DFT results

1. Mn substituting for Ir at the Σ3 (112)[1-10] symmetric tilt grain boundary in CsCl-type IrAl, substituting on the most open Ir site, one solute atom per 0.88 nm²: r2SCAN (remark: not checked against measurements) ΔE_seg from a substitutional site in bulk IrAl (negative = attractive) 0.50 eV